{"compound": "PbCl2-type calcium fluoride", "system": "neutral H interstitial (H(i)), 24-atom host supercell", "method": "LDA", "net spin magnetisation per cell [Bohr magnetons]": 1, "largest local magnetic moment (spin contribution) [Bohr magnetons]": 0.575}
{"compound": "CdZn3Se4", "space_group": "Amm2", "system": "Sb on the Se site (Sb(Se)) (next to 2 Cd and 2 Zn), sublattice concentration 1/16", "method": "PBEsol", "remark": "doubtful: the moment doesn't fit the electron count, so bands are partly filled on this k-mesh", "net spin magnetisation per cell [Bohr magnetons]": 0.852, "largest local magnetic moment (spin contribution) [Bohr magnetons]": 0.186}